{"compound": "monoclinic Ni3Te2Se4", "space_group": "C2/m, no. 12", "system": "(110) slab, t_film = 10.8 Å", "method": "r2SCAN+rVV10", "electron work function [eV]": 5.34}
{"compound": "NbPd", "space_group": "C2/m", "system": "(100) surface, 4.5 Å film", "method": "DFT (LDA)", "electron work function [eV]": 4.66}
{"compound": "orthorhombic pentaniobium trisilicide", "space_group": "Fmmm, no. 69", "method": "AM05", "electronic density of states near the Fermi level (within about 0.4 eV) [states/eV per atom]": 0.424}
{"compound": "Rb3HCl2", "system": "(11-20) film, slab thickness ca. 9 Å, Miller indices {110} in the underlying cubic lattice, K substitution at the outermost Rb positions", "method": "HSEsol", "theoretical energy gap [eV]": 3.67}
{"compound": "monoclinic VNi2Ge", "space_group": "P21/m, no. 11", "system": "(010) slab, t_film = 3.8 Å", "method": "hybrid DFT (HSE06)", "electronic density of states near the Fermi level (within about 0.2 eV) [states/eV per atom]": 0.649}
{"compound": "Pd14CuBi", "space_group": "Amm2", "system": "neutral Pd vacancy (site 4 of 7), 32-atom cell", "method": "DFT-PBEsol", "electronic density of states near the Fermi level (within about 0.4 eV) [states/eV per atom]": 1.304}
{"compound": "Sc4TiIr5", "space_group": "P4/mmm", "method": "PET-OMAD-S (machine-learned potential)", "remark": "without LO-TO splitting", "maximum zone-center phonon frequency (no LO-TO splitting) [cm⁻¹]": 330}
{"compound": "trigonal CuAs2Se", "space_group": "P3m1, no. 156", "system": "sheet, number of layers: 1", "method": "MGGAC", "electronic density of states near the Fermi level (within about 0.2 eV) [states/eV per atom]": 0.463}
{"compound": "tetragonal SrRhGa6", "space_group": "P4/mmm, no. 123", "method": "DFT-PBEsol", "electronic density of states near the Fermi level (within about 0.4 eV) [states/eV per atom]": 0.337}
{"compound": "SbSe2", "system": "sheet", "method": "DFT (r2SCAN)", "lattice constant a [Å]": 3.863, "separation of the outermost nuclei along the surface normal [Å]": 3.304}
{"compound": "monoclinic Sc8C2N2SeS3", "space_group": "C2/m, no. 12", "method": "DFT (r2SCAN)", "volume [Å3/atom]": 15.1}
{"compound": "hexagonal Hf4AuC2P", "space_group": "P-6m2, no. 187", "system": "(11-20) slab, t_film = 6.6 Å", "method": "DFT (r2SCAN)", "electron work function [eV]": 3.57}